Simulation summary

monoclinic hafnium oxide [P2₁/c], pair made of an interstitial copper atom and yttrium incorporated on the hafnium sublattice, charge -2, atom: O with 1 Cu at 2.00 Å, 2 Hf at 2.07 to 2.12 Å and 1 Y at 2.31 Å, 2.0 Å from the defect by HSE06 ΔSCF on r2SCAN geometries (remark: such values missed their lab check) => O 1s BE shift referenced to the same crystallographic site in the pristine host -0.89 eV, O 1s core-level shift with respect to the site-averaged pristine bulk value -1.15 eV
monolayer InSe on a polar monolayer of α-In2Se3-type Al2Te3, 1×1 on 1×1 cells, the polar layer strained to fit, the polar layer's dipole away from InSe, which lies on its sixfold side by optB86b-vdW (remark: not checked against measurements; sensitive to the choice of valence shells) => interlayer binding energy 19.71 meV Å⁻², perpendicular distance between facing atomic planes of neighbouring layers 3.170 Å
uncoated TiN(100) substrate, ordered monolayer of the sulfonic acid C4H10O3S (R-SO3H → RSO3* + ½ H2, R = butyl), 3.74 molecules per square nanometre, with 1 in the computational cell by rev-vdW-DF2 (remark: not checked against measurements) => energy change per molecule on reaction of the gas with the uncoated surface (negative if energy is released) -2.84 eV, area-normalised energy of reaction between the uncoated substrate and the vapour (negative when exothermic) -10.6 eV/nm², bare-substrate work function 3.20 eV
hydroxylated α-cristobalite SiO₂(101) (single silanols, 4.9 OH/nm²), band of the antisymmetric Hf-Cl stretch of Cl bonded to Hf (mixed with the skeletal bend at Si bonded to four O; 2 modes per cell) at the reacting site after the step Si-O-H* + HfCl4 → Si-O-HfCl3* + HCl (earlier: SiCl4 binds at O-H and loses Cl as HCl, then H2O replaces the grafted group's Cl with OH, releasing HCl (three times)), 1.6 nm² per periodic cell by r2SCAN+rVV10 (remark: not checked against measurements; the product may have lower forms; less sure, as it couples to atoms that were held) => IIR per cell (E ⊥ surface) 2.9 km/mol
the gas-phase abstraction Ir(cod)Cp + H → Ir(cyclo[CH2CH2CHCHCH2CHCHCH])Cp + H2, cod: 1,5-cyclooctadiene by transition-state theory with Eckart tunneling on r2SCAN-D4//ωB97X-D3(BJ) (remark: not checked against measurements) => log10 of the high-pressure-limit rate constant (cm³ molecule⁻¹ s⁻¹) at 100 °C -9.2, log10 of the high-pressure-limit rate constant (cm³ molecule⁻¹ s⁻¹) at 200 °C -9.4, log10 of the high-pressure-limit rate constant (cm³ molecule⁻¹ s⁻¹) at 300 °C -9.6, log10 of the high-pressure-limit rate constant (cm³ molecule⁻¹ s⁻¹) at 400 °C -9.6
initially clean Al(110) with 6.7 O atoms added per nm², recoil ejection of O from the surface, PKA: outermost O with 2 O–Al bonds to the surface, E_PKA = 10.56 eV, direction: outward normal, cell: 0.90 nm², temperature: 0 K, one trajectory by r2SCAN molecular dynamics => atomic-sphere magnetic moment of the O at t = 4.95 fs 0.00 Bohr magnetons, atomic-sphere magnetic moment of the O at t = 10.99 fs 0.00 Bohr magnetons, atomic-sphere magnetic moment of the O at t = 19.34 fs 0.34 Bohr magnetons, atomic-sphere magnetic moment of the O at t = 28.22 fs 1.28 Bohr magnetons, atomic-sphere magnetic moment of the O at t = 40.5 fs 1.35 Bohr magnetons, atomic-sphere magnetic moment of the O at t = 54.28 fs 1.38 Bohr magnetons
bare Rh(111), surface Rh atom (bonded to H and 9 Rh, and to C and Pt of the adsorbate; 0.1 Å above the adsorbate-free surface's top heavy atom) beside intact adsorbed Pt(MeCp)Me3, coverage 1.01 per nm² by r2SCAN on r2SCAN+rVV10 geometries (remark: partly dissociated, with a bond stretched by over 18%) => Bader charge on Rh in the ground state 0.07 e, Bader charge of Rh with the core hole (hole charge included) -0.05 e
diffusion of the pair of substitutional Ni and a vacancy on Al sites along the Σ3 (111)[11̄0] symmetric tilt grain boundary in CsCl-type IrAl by RPBE (remark: not checked against measurements) => defect segregation energy, E_seg, from the IrAl bulk to the boundary (negative for attraction) 2.21 eV
otherwise unpassivated InAs(110) surface, reaction SH* → S* + H* (decomposition of an adsorbed fragment; the group's H moves to a surface As atom that is three or more bonds from its site, and its S atom bonds to a surface In atom that is two bonds from its site) at two bonded surface atoms (In-SH and As-H), in-plane supercell area 1.57 nm² by transition-state theory on r2SCAN+rVV10 (remark: this method missed its lab check on barriers) => log10[k(400 °C)/s⁻¹] 4.8, log10[k(550 °C)/s⁻¹] 6.0, log10[k(700 °C)/s⁻¹] 6.8
SiCl adsorbed on (112)-oriented, Si-terminated tetragonal WSi₂ after prior adsorption of 14.5 O atoms/nm², slab cell with a surface area of 1.24 nm² by RPBE//rev-vdW-DF2 (remark: the same calculation in rev-vdW-DF2 missed its lab check on clean surfaces; the surface itself rearranges; the layer rearranges into a higher form than its reference, and a lower one may exist; the layer has a lower arrangement that the search missed; may include a further rebuilding of the surface) => energy of formation from SiH₄(g), HCl(g) and H₂(g) 0.45 eV, adsorption energy penalty vs. the clean surface (positive = weaker binding) 1.09 eV
interstitial Hf atom in amorphous hydrogenated silicon nitride, a-SiN:H, containing 20 at.% H, EF = E_CBM − Eg/2 by HSE06 on r2SCAN geometries (remark: not checked against measurements; the glass is a bond-switching model; no lower charge was tried) => charge state with the lowest formation energy 0.00 e
hafnium diboride [P6/mmm], Bi impurity, element-rich limits at μi = μi(pure element) or where a vacancy formation energy reaches zero, other compounds neglected by PBEsol on r2SCAN geometries (remark: the same calculation in r2SCAN missed its lab check; may not be converged with the cell's size; this route is in doubt) => activation energy for Hf-vacancy-mediated diffusion at equilibrium under Hf-rich conditions, referenced to the most stable site 10.61 eV, Q (V_Hf mechanism, equilibrium, B-rich, from the most stable site) 7.38 eV
amorphous InGaO_x (In/Ga = 1/5), O atom (neighbours Ga at 1.86 Å (which has 4 O), Ga at 1.92 Å (5 O), In at 2.05 Å (5 O)), defect-free quenched configuration #1, spectral broadening 1 eV, measured ZnO peak used as the energy calibration standard by r2SCAN with a full core hole (remark: such values missed their lab check; a learned potential made the glass) => O K-edge absorption threshold (taken at a cross-section of 0.25 Mb) 532.03 eV, centroid energy of the O K-edge absorption spectrum between 528 and 548 eV 538.95 eV, photon energy of the 1st of 5 absorption maxima at the oxygen K edge 533.6 eV, energy position of oxygen K-edge XANES peak 2 of 5 536.1 eV, photon energy at the 3rd of 5 O K-edge absorption maxima 537.6 eV, energy position of peak 4 of 5 in the O K-edge X-ray absorption near-edge structure 540.1 eV
interstitial nitrogen just below the Si/Ti-terminated (210) surface of TiSi, axes b < c < a, 1.0 N atoms/nm², most stable site up to 2.15 Å deep by rev-vdW-DF2 => maximum atomic displacement d_max in the host 0.27 Å, lattice distortion energy of the host 0.68 eV
F/Ru(101̄0) with 6.5 F atoms nm⁻² adsorbed on the originally clean surface, reaction F(g) → F(surface), 0.92 nm² slab cell by rev-vdW-DF2//r2SCAN+rVV10 (remark: r2SCAN+rVV10 missed its lab check; its electronic state is in doubt; r2SCAN+rVV10's magnetism here may be an artefact) => mean reaction energy between zero coverage and this coverage -4.41 eV
gaseous LaH(NEtMe)2, name: bis(ethylmethylamido)hydridolanthanum by binary-encounter-Bethe (BEB) theory on G0W0 levels//ωB97X-D3(BJ) (remark: not checked against measurements) => electron-impact ionization rate constant (Maxwellian EEDF, Te = 2 eV) 1.9e-15 m³/s, electron-impact ionization rate constant (Maxwellian EEDF, Te = 3 eV) 1.1e-14 m³/s, electron-impact ionization rate constant (Maxwellian EEDF, Te = 5 eV) 5.5e-14 m³/s, electron-impact ionization rate constant (Maxwellian EEDF, Te = 10 eV) 2.4e-13 m³/s